1. one He atom on free-standing monolayer 1H-MoS2 with a vacancy of one Mo and all its six S neighbours, at the penetration transition state: rev-vdW-DF2 on r2SCAN+rVV10 geometries net magnetic moment 6 μB
2. an O vacancy with added N near the interface of amorphous ZrO2 on amorphous Al2O3, 0.1 Å into the amorphous Al2O3 from interface 1: HSE06 hybrid DFT (remark: one site in one model) M_tot (spin) for charge state 0 1 μB, N–Al bond length, the shortest bond of the N atom, in charge state 0 1.862 angstrom, IAO charge of the N atom, charge state 0 -0.75 e, largest Hirshfeld-projected spin on any one atom, an N atom, charge state 0 0.75 μB
3. C on O's site with added H near the interface of amorphous HfO2 on amorphous InGaZnO4, 0.9 Å into the amorphous InGaZnO4 from interface 1: HSE06 hybrid DFT (remark: one site in one model) M_tot (spin) for charge state +1 0.00 μB
4. O vacancy with added H and Cl near the interface of SiO2 on Si(001) (model 2), 0.8 Å from interface 1 on the Si side: HSE06 hybrid DFT (remark: one site in one model) M_tot (spin) for charge state +2 0.00 μB
5. interstitial H near the Al2O3/Si(001) interface, 0.1 Å into the Si from interface 1, the upper (001) face of Si against Al2O3, bonded to 1 O at charge +1, bonded to 1 Si at charge -1: HSE06 hybrid DFT (remark: one site in one model) M_tot (spin) for charge state 0 1 μB, H–Si bond length, the shortest bond of the H atom, in charge state 0 1.474 angstrom, IAO charge of the H atom, charge state 0 -0.12 e, largest Hirshfeld-projected spin on any one atom, an Si atom, charge state 0 0.46 μB
6. O vacancy with added H near the amorphous Hf0.5Zr0.5O2/amorphous SiO2 interface, depth in a-Hf0.5Zr0.5O2 = 1.2 Å, relative to interface 1: HSE06 hybrid DFT (remark: one site in one model; the passivant doesn't stay bonded at the defect) M_tot (spin) for charge state +3 0.00 μB, H–O bond length, the shortest bond of the H atom, in charge state +3 0.968 angstrom, IAO charge of the H atom, charge state +3 0.40 e
7. one Cl atom on free-standing pristine monolayer 1H-WSe2, at the transition state for passing through: RPBE-D3(0) on r2SCAN+rVV10 geometries (remark: bonds of the sheet break open; new bonds form within the sheet) net magnetic moment 1 μB
8. one Ar atom on free-standing monolayer H-phase MoS2 with the closest cross-face pair of S vacancies, bound by physisorption: r2SCAN+rVV10 net magnetic moment 0.00 μB
9. N on Si's site with added H near the interface of HfO2 on Si(001), 1.8 Å into the Si from interface 1, the upper (001) face of Si against HfO2: HSE06 hybrid DFT (remark: one site in one model; the passivant doesn't stay bonded at the defect) M_tot (spin) for charge state +1 1 μB, largest Hirshfeld-projected spin on any one atom, an Si atom, charge state +1 0.51 μB
10. nitrogen-vacancy–chlorine complex near the interface of SiO2-capped GaN(1-100), 0.5 Å deep in GaN, measured from interface 1: HSE06 hybrid DFT (remark: one site in one model; its depth differs with its charge) M_tot (spin) for charge state +1 1 μB, Cl–Si bond length, the shortest bond of the Cl atom, in charge state +1 2.154 angstrom, IAO charge of the Cl atom, charge state +1 -0.10 e, largest Hirshfeld-projected spin on any one atom, an Ga atom, charge state +1 0.28 μB
11. interstitial H near the HfSiO4/Si(001) interface, amorphous HfSiO4 against the lower Si(001) face, interface 2, 7.6 Å into the HfSiO4, with 1 O bond(s) at charge +1 and 1 Si bond(s) at charge -1: HSE06 hybrid DFT (remark: one site in one model) M_tot (spin) for charge state +1 0.00 μB, H–O bond length, the shortest bond of the H atom, in charge state +1 0.964 angstrom, IAO charge of the H atom, charge state +1 0.42 e
12. an As dangling bond (backed by two Ga) with added F near the interface of Al2O3 on As-terminated GaAs(001), 0.7 Å into the GaAs from interface 1, the upper As-terminated (001) face of GaAs against Al2O3: HSE06 hybrid DFT (remark: one site in one model; the passivant doesn't stay bonded at the defect; the defect moves or rebonds away from this site) M_tot (spin) for charge state 0 0.00 μB, F–Al bond length, the shortest bond of the F atom, in charge state 0 1.722 angstrom, IAO charge of the F atom, charge state 0 -0.60 e
13. near-interface oxygen vacancy in the a-Al2O3/SnO(001) stack, 4.9 Å from interface 2 in a-Al2O3, coordinated by 3 Al: HSE06+D3(BJ) (remark: one site in one model) M_tot (spin) for charge state 0 0.00 μB, shortest Al-Al distance across the vacancy in charge state 0 2.85 angstrom
14. F_S in free-standing monolayer 2H-WS2 under 2% biaxial tensile strain: HSE06 hybrid DFT (remark: such sites, shapes and spins missed their lab check) total spin magnetisation (q = -1) 0.0 μB, d(F–W) to the nearest neighbour at q = -1 2.14 angstrom, atomic charge of F by Bader partitioning, total charge -1 -0.75 e
15. O vacancy with 2 N in place of 2 O beside it near the interface of orthorhombic HfO2(100) on amorphous SiO2, located 0.7 Å inside the orthorhombic HfO2 layer from interface 1: HSE06 hybrid DFT (remark: one site in one model; involves a charge at which two N have bonded as N2 or its anion; the defect moves or rebonds away from this site) M_tot (spin) for charge state +4 0.00 μB
16. Al vacancy near the interface of SiO2 on the polar faces of Al0.25Ga0.75N, 3.1 Å from interface 1 toward the Al0.25Ga0.75N bulk, metal-polar (0001) Al0.25Ga0.75N/SiO2 boundary, bonds to 4 N: HSE06 hybrid DFT (remark: one site in one model) M_tot (spin) for charge state 0 3 μB, shortest N-N distance across the vacancy in charge state 0 3.41 angstrom, largest Hirshfeld-projected spin on any one atom, an N atom, charge state 0 0.81 μB
17. O vacancy with added S near the amorphous La2O3/amorphous SiO2 interface, depth in a-La2O3 = 0.5 Å, relative to interface 1: HSE06 hybrid DFT (remark: one site in one model; its depth differs with its charge) M_tot (spin) for charge state -2 0.00 μB, S–La bond length, the shortest bond of the S atom, in charge state -2 2.857 angstrom, IAO charge of the S atom, charge state -2 -0.62 e
18. oxygen vacancy (V_O) close to the interface of indium-terminated InP(001) with Al2O3, 1.1 Å into the amorphous Al2O3 from interface 1, the upper cation-terminated (001) face of InP against Al2O3, at a site bonded to 2 Al + 1 In: HSE06 hybrid DFT (remark: one site in one model) M_tot (spin) for charge state 0 0.00 μB, shortest Al–In separation across the vacancy, charge state 0 3.60 angstrom
19. N dangling bond (backed by two Si) with added CH3 near the interface of Si4O5N2 on Si(001), depth in a-Si4O5N2 = 4.5 Å, relative to interface 2: HSE06 hybrid DFT (remark: one site in one model) M_tot (spin) for charge state 0 0.00 μB
20. C on Si's site with added H near the interface of nitrided SiO2 on the polar faces of 4H-SiC, 5.8 Å deep on the 4H-SiC side of interface 1, nitrided SiO2/Si-face 4H-SiC(0001): HSE06 hybrid DFT (remark: one site in one model) M_tot (spin) for charge state +1 0.00 μB
21. a Ge dangling bond (backed by two Si and one Ge) with Sb in place of the Ge near the interface of SiO2 on relaxed Si0.5Ge0.5(001), 0.9 Å into the Si0.5Ge0.5 from interface 1: HSE06 hybrid DFT (remark: one site in one model) M_tot (spin) for charge state +1 1 μB, Sb–Si bond length, the shortest bond of the Sb atom, in charge state +1 2.553 angstrom, IAO charge of the Sb atom, charge state +1 0.12 e, largest Hirshfeld-projected spin on any one atom, an Sb atom, charge state +1 0.69 μB
22. O interstitial near where HfO2 meets the (0001) face of GaN, 0.5 Å into the GaN from interface 1, the Ga face, (0001), of GaN against HfO2, bonded to 4 Ga at charge +1, bonded to 1 Ga + 1 Hf + 1 N at charge 0: HSE06 hybrid DFT (remark: one site in one model; the defect moves or rebonds away from this site; its depth differs with its charge) M_tot (spin) for charge state +1 1 μB, O–Ga bond length, the shortest bond of the O atom, in charge state +1 1.977 angstrom, IAO charge of the O atom, charge state +1 -0.71 e, largest Hirshfeld-projected spin on any one atom, an N atom, charge state +1 0.61 μB
23. N on O's site with added H near the interface of amorphous Al2O3 on amorphous InGaZnO4, 6.6 Å into the amorphous InGaZnO4 from interface 2: HSE06 hybrid DFT (remark: one site in one model; the passivant doesn't stay bonded at the defect; its depth differs with its charge) M_tot (spin) for charge state +6 0.00 μB
24. N-decorated V_O near the interface between amorphous Al2O3 and the (-201) face of β-Ga2O3, β-Ga2O3, d = 1.1 Å from interface 1: HSE06 hybrid DFT (remark: one site in one model) M_tot (spin) for charge state 0 1 μB, N–Ga bond length, the shortest bond of the N atom, in charge state 0 1.875 angstrom, IAO charge of the N atom, charge state 0 -0.58 e, largest Hirshfeld-projected spin on any one atom, an N atom, charge state 0 0.77 μB